HSE06 predicts that N on O's site in HfO2 [Pca21] (on the 4a site with 3 Hf + 1 O neighbours at a mean 2.21 Å, with the pure elements as reservoirs) (remark: not checked against measurements) has a midgap formation energy of 4.66 eV, an equilibrium charge state for a mid-gap Fermi level of -1 e, a formation energy (charge +4, Fermi level at VBM) of -0.53 eV, a formation energy (charge +3, Fermi level at VBM) of 0.32 eV, a formation energy (charge +2, Fermi level at VBM) of 1.90 eV and a formation energy (charge +1, Fermi level at VBM) of 3.57 eV. HSE06 gives Er replacing La in hexagonal La2O3 [P-3m1] (chemical potentials referenced to the elemental phases) (remark: a hybrid suits this metal reservoir poorly; the guest's 4f shell is frozen; not checked against measurements) a midgap formation energy of 0.10 eV, an equilibrium charge state for a mid-gap Fermi level of 0.00 e, a formation energy (charge +2, Fermi level at VBM) of -1.84 eV, a formation energy (charge 0, Fermi level at VBM) of 0.10 eV and a formation energy (charge -1, Fermi level at VBM) of 5.06 eV. r2SCAN with HSE06 band edges predicts that O replacing As in cubic BAs [F-43m] (chemical potentials referenced to the elemental phases) (remark: not checked against measurements) has a midgap formation energy of 0.81 eV and an equilibrium charge state for a mid-gap Fermi level of 0.00 e. r2SCAN with HSE06 band edges gives Cl on O's site in Si2ON2 [Cmc21] (with the pure elements as reservoirs) (remark: not converged with the cell's size; not checked against measurements) a midgap formation energy of 4.89 eV and an equilibrium charge state for a mid-gap Fermi level of 1 e. rev-vdW-DF2 with HSE06 band edges gives a Li interstitial in rutile (TiO2) (chemical potentials referenced to the elemental phases) (remark: a lower state may be missing; not checked against measurements) a midgap formation energy of -2.48 eV and an equilibrium charge state for a mid-gap Fermi level of 1 e. HSE06 predicts that Sc replacing Ge in zinc blende Ge0.5Si0.5 (chemical potentials referenced to the elemental phases) (remark: a hybrid suits this metal reservoir poorly; not checked against measurements) has a midgap formation energy of 2.09 eV, an equilibrium charge state for a mid-gap Fermi level of -1 e, a formation energy (charge 0, Fermi level at VBM) of 2.29 eV and a formation energy (charge -1, Fermi level at VBM) of 2.63 eV. rev-vdW-DF2 with HSE06 band edges predicts that an O interstitial in 2H-MoSe2 (chemical potentials referenced to the elemental phases) (remark: a lower state may be missing; not checked against measurements) has a midgap formation energy of -0.13 eV and an equilibrium charge state for a mid-gap Fermi level of 0.00 e. HSE06 predicts that a Mo interstitial in α-Al2O3 (chemical potentials referenced to the elemental phases) (remark: a lower state may be missing; the guest may have taken a host atom's site; a hybrid suits this metal reservoir poorly; not checked against measurements) has a midgap formation energy of 8.12 eV, an equilibrium charge state for a mid-gap Fermi level of 3 e, a formation energy (charge +5, Fermi level at VBM) of -7.31 eV, a formation energy (charge +4, Fermi level at VBM) of -6.32 eV and a formation energy (charge +3, Fermi level at VBM) of -4.04 eV. r2SCAN+rVV10 with HSE06 band edges predicts that Ge replacing S in 2H-WS2 [P63/mmc] (chemical potentials referenced to the elemental phases) (remark: not checked against measurements) has a midgap formation energy of 3.35 eV and an equilibrium charge state for a mid-gap Fermi level of -1 e. HSE06 gives P replacing Ge in tetragonal ordered Ge0.25Si0.75 [P-4m2] (chemically ordered alloy, elemental reservoirs (Δμi = 0 for all species)) (remark: not checked against measurements) a midgap formation energy of -0.10 eV, an equilibrium charge state for a mid-gap Fermi level of 1 e and a formation energy (charge +1, Fermi level at VBM) of -0.56 eV. rev-vdW-DF2 with HSE06 band edges predicts that a Fe interstitial in cubic Cu2O [Pn-3m] (chemical potentials referenced to the elemental phases) (remark: a lower state may be missing; not checked against measurements) has a midgap formation energy of 2.40 eV and an equilibrium charge state for a mid-gap Fermi level of 1 e. HSE06 gives Na replacing C in 4H-SiC (Wyckoff site 2b, CN = 4 (Si), d_avg = 1.88 Å, elemental reservoirs) (remark: not checked against measurements) a midgap formation energy of 9.27 eV, an equilibrium charge state for a mid-gap Fermi level of 2 e, a formation energy (charge +3, Fermi level at VBM) of 4.99 eV, a formation energy (charge +2, Fermi level at VBM) of 6.13 eV, a formation energy (charge +1, Fermi level at VBM) of 7.71 eV and a formation energy (charge 0, Fermi level at VBM) of 9.98 eV. rev-vdW-DF2 with HSE06 band edges predicts that Sb replacing Zr in triclinic ordered Hf0.5Zr0.5O2 [P-1] (chemically ordered alloy, elemental reservoirs (Δμi = 0 for all species)) (remark: not checked against measurements) has a midgap formation energy of 7.25 eV and an equilibrium charge state for a mid-gap Fermi level of 1 e. rev-vdW-DF2 with HSE06 band edges gives interstitial Si in wurtzite BeO [P63mc] (with the pure elements as reservoirs) (remark: a lower state may be missing; an unsure finite-size correction; not checked against measurements) a midgap formation energy of 10.28 eV and an equilibrium charge state for a mid-gap Fermi level of 2 e. r2SCAN with HSE06 band edges predicts that Ru replacing Pb in macedonite (PbTiO3) (chemical potentials referenced to the elemental phases) (remark: not checked against measurements) has a midgap formation energy of 3.08 eV and an equilibrium charge state for a mid-gap Fermi level of 0.00 e. rev-vdW-DF2 with HSE06 band edges gives a Zn interstitial in ferroelectric LiTaO3 [R3c] (chemical potentials referenced to the elemental phases) (remark: a lower state may be missing; the guest may have taken a host atom's site; not checked against measurements) a midgap formation energy of -0.67 eV and an equilibrium charge state for a mid-gap Fermi level of 2 e. r2SCAN with HSE06 band edges gives a Sn substitutional in Ge (chemical potentials referenced to the elemental phases) (remark: an unsure finite-size correction; not checked against measurements) a midgap formation energy of 0.30 eV and an equilibrium charge state for a mid-gap Fermi level of 0.00 e. rev-vdW-DF2 with HSE06 band edges predicts that S replacing N in monoclinic ordered Ga0.125Al0.875N [Cm] (ordered alloy, Wyckoff position 4b coordinated by 4 Al atoms at 1.89 Å on average, using elemental reservoirs) (remark: a lower state may be missing; not converged with the cell's size; not checked against measurements) has a midgap formation energy of 2.26 eV and an equilibrium charge state for a mid-gap Fermi level of 1 e. rev-vdW-DF2 with HSE06 band edges gives a Co interstitial in beta-MoSi2 [P6222] (chemical potentials referenced to the elemental phases) (remark: an unsure finite-size correction; a lower state may be missing; not checked against measurements) a midgap formation energy of 1.89 eV and an equilibrium charge state for a mid-gap Fermi level of -1 e. rev-vdW-DF2 with HSE06 band edges gives interstitial Co in monoclinic ZrO2 [P21/c] (with the pure elements as reservoirs) (remark: a lower state may be missing; not checked against measurements) a midgap formation energy of 1.91 eV and an equilibrium charge state for a mid-gap Fermi level of 2 e. HSE06 predicts that Gd replacing Ge in rhombohedral GeTe (chemical potentials referenced to the elemental phases) (remark: the guest's 4f shell is frozen; not checked against measurements) has a midgap formation energy of -2.99 eV, an equilibrium charge state for a mid-gap Fermi level of 1 e and a formation energy (charge +1, Fermi level at VBM) of -3.35 eV. r2SCAN with HSE06 band edges gives interstitial Cl in Si2CN4 [Aea2] (with the pure elements as reservoirs) (remark: a lower state may be missing; not checked against measurements) a midgap formation energy of 0.67 eV and an equilibrium charge state for a mid-gap Fermi level of -1 e. HSE06 gives H replacing N in InN (chemical potentials referenced to the elemental phases) (remark: an unsure finite-size correction; not checked against measurements) a midgap formation energy of -0.28 eV, an equilibrium charge state for a mid-gap Fermi level of 2 e and a formation energy (charge +2, Fermi level at VBM) of -0.96 eV. r2SCAN with HSE06 band edges gives Nb replacing Al in AlAs (chemical potentials referenced to the elemental phases) (remark: not checked against measurements) a midgap formation energy of 2.12 eV and an equilibrium charge state for a mid-gap Fermi level of 0.00 e.